DFT results

HfTa2C3 (P21/m) was studied in optB88-vdW (remark: doubtful: it includes the strain energy of another functional's geometry), where its configurational energy (P2/m ordering taken as zero) equals -9.369 meV atom⁻¹.